First-principles data

The (11-23) surface plane of Cs4(CN)Br3 [R3m, No. 160] was studied in r²SCAN, where its surface energy equals 0.15 J/m2.

Within derived from DFT (r2SCAN), K3Si3N5 [P-1] is found to have a band gap of the r2SCAN run from which G0W0 starts of 2.79 eV.

Within r²SCAN, Ti3C [R-3, No. 148] is found to have a calculated band gap of 0.00 eV.

Within r2SCAN+U, Ta2MoO7 [Cm, No. 8] is found to have a density of 6.87 g/cm³ and an energy above competing phases of 69 meV/atom.